amorphous InGaZnO4 of low density (5.24 g/cm³), metal with a share of the trapped electrons at interstitial H (charge -1; with two electrons trapped on metals) by r2SCAN ΔSCF (remark: not checked against measurements; a learned potential made the glass; some sites may ionize in a larger cell; most sites include a lasting rearrangement of the glass; most sites are probably less stable than at charge +1) → 1σ spread of the Zn 2p core-level binding-energy shift over 5 sites where that atom is Zn 0.33 eV
reaction Ru(cymene)(tmm)* → Ru(cyclo[C(CH(CH3)2)CHCHC(CH2)CHCH])(tmm)* + H* on Ru(0001) precovered with 5.0 O per nm², 1.59 nm² cell, cymene: p-cymene, tmm: trimethylenemethane by harmonic transition-state theory on rev-vdW-DF2 (remark: this method missed its lab check on clean surfaces' barriers; may be too fast, as any rise to the separated fragments isn't counted) → log10 of the forward rate coefficient in s⁻¹ at 200 °C 9.5, log10 of the forward rate coefficient in s⁻¹ at 300 °C 10.1, log10 of the forward rate coefficient in s⁻¹ at 400 °C 10.6
T-phase (P42/nmc) Hf₀.₅Zr₀.₅O₂ (101) film with 6 layers of metal ions and vacuum on both sides, indexed on a 3.6 × 3.6 × 5.2 Å cell, Hf and Zr in alternate planes, with 2 H2O taken up on each face, doped with 2 N for O and 1 O vacancy per 45 Å² cell, dopants in the second cation layer at the face with the higher vacuum level before doping by r2SCAN+rVV10 (remark: not checked against measurements; includes a lasting rearrangement of the host; sensitive to the arrangement of H) → mean change on doping in the bond vectors of cation layer 1, counted from the face with the higher vacuum level before doping 0.57 angstrom, mean change on doping in the bond vectors of cation layer 2, counted from the face with the higher vacuum level before doping 0.51 angstrom, mean change on doping in the bond vectors of cation layer 3, counted from the face with the higher vacuum level before doping 0.14 angstrom, mean change on doping in the bond vectors of cation layer 4, counted from the face with the higher vacuum level before doping 0.04 angstrom, mean change on doping in the bond vectors of cation layer 5, counted from the face with the higher vacuum level before doping 0.01 angstrom, mean change on doping in the bond vectors of cation layer 6, counted from the face with the higher vacuum level before doping 0.01 angstrom
hexagonal BN, complex formed by an O-on-N substitution and an O-on-N substitution, at the measured lattice, charge -1, spin 1/2, about C1 symmetry, nucleus: O with 2 B at 1.37 Å, part of the defect, 2.56 Å from the atom with the most spin by DD-PBE0 on HSE06 geometries (remark: the sign means little, as η is near 1) → quadrupolar coupling constant χ of oxygen-17 -5.46 MHz
surface step PtF₆* + Al* → PtF₅* + AlF* on the (111) face of platinum by r2SCAN+rVV10//rev-vdW-DF2 (remark: this method puts whole depositions too far uphill) → reaction energy relative to isolated adsorbed species, without coadsorbate interactions -3.24 eV
amorphous gallium zinc oxide with an atomic Ga:Zn ratio of 1:1, Ga atom (bonded to 4 O; 3.90 Å from the defect) at interstitial H (charge -1; as H on metal; nearest metals Zn at 1.6 Å, Ga at 1.8 Å, Zn at 2.4 Å, Ga at 3.0 Å and Zn at 3.1 Å) by HSE06 on r2SCAN geometries (remark: such values missed their lab check; a learned potential made the glass; usually not the lowest form at this charge) → ⁷¹Ga quadrupole coupling constant (C_Q) 10.0 MHz
the gas-phase ligand exchange SiH3N(CH3)2 + Ga(CH3)3 → SiH2(CH3)(N(CH3)2) + GaH(CH3)2 by CCSD(T)//ωB97X-D3(BJ) (remark: not checked against measurements) → 298 K reaction enthalpy -9.9 kJ/mol
baddeleyite-type HfO₂, complex formed by a N-on-O substitution and a Nb-on-Hf substitution, charge -1, spin 1/2, on the O site with 4 Hf at a mean 2.20 Å, about C1 symmetry, nucleus: O with 2 Hf at 2.03 to 2.12 Å and 1 Nb at 2.10 Å, 2.1 Å from the atom with the most spin by HSE06 → ¹⁷O HFC principal value Aii (lowest in magnitude) -2.13 MHz, ¹⁷O principal hyperfine coupling constant (middle by magnitude) 6.57 MHz, largest-magnitude principal value of the ¹⁷O hyperfine tensor 6.83 MHz, core correction A1c to the ¹⁷O Fermi-contact hyperfine coupling 0.90 MHz
α-quartz SiO₂ (space group P3₂21, #154), Cd-on-Si substitution, charge +1, spin 3/2, about C1 symmetry, nucleus: Si with 4 O at 1.60 to 1.67 Å, 1.67 Å from the atom with the most spin by PBEsol on HSE06 geometries (remark: a lower, rearranged state exists) → Voronoi atomic spin population ρ 0.002 electrons
amorphous indium zinc oxide with an atomic In:Zn ratio of 1:2, In atom (bonded to 5 O; 3.22 Å from the defect) at an O vacancy with two H 4.1 and 4.2 Å away (charge 0; as two H on metals; the missing O was bonded to 4 In; the metals nearest to the vacant site are In at 2.3 Å, In at 2.6 Å, In at 2.6 Å, In at 2.8 Å and Zn at 3.0 Å) by HSE06 on r2SCAN geometries (remark: such values missed their lab check, which had only other elements; a learned potential made the glass) → ¹¹⁵In quadrupolar coupling constant C_Q -301 MHz
amorphous indium zinc oxide with an atomic In:Zn ratio of 1:5, In atom (neighbours O at 2.03, 2.10, 2.12 and 2.20 Å; nearest metal Zn at 2.86 Å; 1.77 Å from the defect) with the most spin in its sphere at an O vacancy with one H 3.3 Å away (charge 0; as H on metal; the missing O was bonded to 4 Zn; the metals nearest to the vacant site are In at 1.8 Å, Zn at 2.0 Å, Zn at 2.1 Å, In at 2.5 Å and Zn at 3.4 Å) by HSE06 on r2SCAN geometries (remark: not checked against measurements; a learned potential made the glass; it may ionize in a larger cell; this method's Ga and In couplings were 30 to 70% too small in two measured radicals; the isotropic part lacks core polarization; this form is never the stable one in HSE06) → ¹¹⁵In isotropic hyperfine coupling constant 1189 MHz, weakest principal hyperfine coupling to the indium-115 nucleus 1114 MHz, intermediate-magnitude principal value of the ¹¹⁵In hyperfine tensor 1115 MHz, largest-magnitude principal value of the ¹¹⁵In hyperfine tensor 1337 MHz
gaseous Cr(C2H4)(CO)5⁻, doublet, in loosely held pieces, anion of: pentacarbonyl(ethylene)chromium by ωB97X-D3(BJ) → ZPVE 2.547 eV
S vacancy with added H near the interface of h-BN on monolayer MoS₂, 1.5 Å inside the MoS₂ monolayer, measured from interface 1 by HSE06+D3(BJ) (remark: one site in one model; the defect moves or rebonds away from this site; includes a wider rearrangement of the stack; not checked against measurements) → binding energy Eb referenced to an isolated H atom, positive for a bound state, with the defect charge unchanged at +1 3.49 eV, binding energy Eb referenced to an isolated H atom, positive for a bound state, with the defect charge unchanged at 0 2.81 eV, H binding energy vs. the free atom, positive when bound, EF at the 1L-MoS₂ VBM 3.49 eV, Eb (>0 bound, free H atom reference) at midgap EF in ML MoS₂ 2.81 eV
amorphous Ga-Zn oxide (Ga:Zn = 2:1), Ga atom (bonded to 4 O at 1.82 to 1.88 Å), defect-free, quenched sample 4 by r2SCAN (remark: such values missed their lab check; a learned potential made the glass; the sign means little, as η is near 1) → ⁷¹Ga quadrupole coupling constant (C_Q) 13.3 MHz, electric-field-gradient (EFG) asymmetry η 0.98
β-Si₃N₄(0001) surface terminated with 6.0 NH₂ and 6.0 NH per nm², band of the bend of CH bonded to two C (mixed with the C-C stretch of CH bonded to two C; the 4th highest in wavenumber of 9 such; one mode per cell) at the reacting site after the step N-H* + SiPh(OMe)3 → N-SiPh(OMe)2* + MeOH, cell area 1.5 nm² by PBEsol (remark: not checked against measurements; the product may have lower forms) → infrared intensity per cell for polarization perpendicular to the surface 1.2 km/mol
zincite (ZnO), complex formed by an Ag-on-Zn substitution and the H interstitial, ground-state structure at each charge state q by HSE06 (remark: not checked against measurements) → min eig(Pij), elastic dipole tensor, q = +1, EF − E_VBM = 0 (positive for expansion) 7.0 eV, elastic dipole P_mid (intermediate eigenvalue, positive for outward expansion of the crystal), charge +1, EF = VBM 13.6 eV, largest elastic dipole eigenvalue at charge +1, Fermi energy at the valence-band maximum (positive if the lattice expands) 15.9 eV
CHCHNH* → CHCHN* + H* on the Al-terminated Ni₂Al₃(101̄1) surface by harmonic transition-state theory on rev-vdW-DF2 (remark: this method missed its lab check on barriers) → log10 of the forward rate coefficient in s⁻¹ at 200 °C -2.6, log10 of the forward rate coefficient in s⁻¹ at 300 °C 0.2, log10 of the forward rate coefficient in s⁻¹ at 400 °C 2.1, 300 °C reverse rate constant per site at unit coverages, log10(k/s⁻¹) -0.3
aqueous Zr(OH)F₂-OZr(OH)₃ + H₃PO₄ reaction (Zr–O cleavage, ZrO₂ cluster model), plus 3 explicit H2O, etchant conc. 1 M, route beginning with attachment of the incoming group to the metal by ωB97M-V/SMD//B3LYP-D4 (remark: this method missed its lab check; the change with temperature is unreliable; the metal has fewer neighbors than in many solids, so may react far more easily than its film; the metal may hold too few waters; ωB97M-V's barriers on metals are below measured ones; forms with a further bridge, which can be much lower, were left out) → activation free energy at 80 °C (largest rise from the reactants or any earlier minimum) 49.8 kJ/mol, per-bond log10 TST rate (rate in s⁻¹) for 1 M etchant at T = 80 °C 5.5, activation free energy at 160 °C (largest rise from the reactants or any earlier minimum) 51.3 kJ/mol, per-bond log10 TST rate (rate in s⁻¹) for 1 M etchant at T = 160 °C 6.8
non-crystalline GeS₂, one Cl2 molecule, diffusion bottleneck in a single cell, its center 1.91 Å from the closest atom of the guest-free glass, closest contact d(Cl–S) = 3.06 Å by PBE0-D3(BJ) on r2SCAN+rVV10 geometries (remark: not checked against measurements; a learned potential made the glass; for the intact gas, which may also react with the glass) → activation energy of permeability (peak of the lowest-barrier path across the glass, gas-phase reference) 0.82 eV, migration barrier from the lowest-energy site to the highest saddle point on the most favorable path through the glass 1.24 eV
BH₂OC(CF₃)(CHC(CF₃)(O)) on Ir(111) by r2SCAN+rVV10//rev-vdW-DF2 (remark: the same calculation in rev-vdW-DF2 missed its lab check on binding energies; a bond is so stretched that an adsorbate may be little more than its pieces; a lower, chelated state may have been missed; some starts fell apart, so it may be short-lived) → harmonic Gibbs free energy of adsorption at 10 Pa and 200 °C -1.65 eV, harmonic Gibbs free energy of adsorption at 10 Pa and 300 °C -1.34 eV, harmonic Gibbs free energy of adsorption at 10 Pa and 400 °C -1.04 eV
O substituting for N at the (10-12) twin boundary in WC-type TaN, one solute atom per 0.69 nm² by PBEsol (remark: not checked against measurements) → minimum segregation energy over all sites, relative to a substitutional site in bulk TaN (negative if bound) -1.18 eV
the gas-phase ligand exchange RhF6 + GeH4 → RhHF5 + GeH3F by ωB97M-V//ωB97X-D3(BJ) (remark: not checked against measurements; a species has a lower, rearranged form) → 298 K reaction enthalpy -127.3 kJ/mol, ΔGr at 1 bar and 100 °C -148.0 kJ/mol, ΔGr at 1 bar and 200 °C -153.2 kJ/mol, ΔGr at 1 bar and 300 °C -158.4 kJ/mol, ΔGr at 1 bar and 400 °C -163.5 kJ/mol
N₂O_ad on the rhodium (111) facet already bearing Cp ligands at a surface density of 1.9 nm⁻², surface cell area 1.57 nm² by optB88-vdW//rev-vdW-DF2 (remark: the same calculation in rev-vdW-DF2 missed its lab check on clean surfaces; the clean surface's cell may differ in width) → adsorption energy difference from the bare surface (positive if weaker) -0.28 eV
tetragonal GeO₂, complex formed by a N-on-O substitution and a vacancy on the O sublattice, charge 0, spin 1/2, about C2v symmetry, nucleus: Ge with 5 O at 1.83 to 1.87 Å, with the most spin by PBEsol on HSE06 geometries (remark: this charge is never the stable one) → Voronoi atomic spin population ρ 0.155 electrons